KSi3AsSe5 (P1), share: 16 by PBE0 with 16% exact exchange → band gap by PBE0 with 16% exact exchange 2.66 eV